Computed values

adsorbate-free Mo (110) facet, surface Mo atom (bonded to 10 Mo, and to C and O of the adsorbate; 0.1 Å above the adsorbate-free surface's top heavy atom) beside intact adsorbed EtCOOH, areal coverage of 0.89 per square nanometer | r²SCAN+rVV10 | shortest bond length Mo-Mo: 2.68 Å | longest bond length Mo-Mo: 3.22 Å | bond length Mo-C (to the adsorbate): 2.17 Å | bond length Mo-O (to the adsorbate): 2.33 Å